First-principles data

compound  space group  functional  result
Sn₄N  Cmce  MACE-MPA-0 (machine-learned potential)  lowest q = 0 optical phonon frequency ν_opt (minus sign if imaginary) -239.0 cm^-1
HfSn₃O₈  P422  DD-PBE0+SOC  calculated band gap 3.55 eV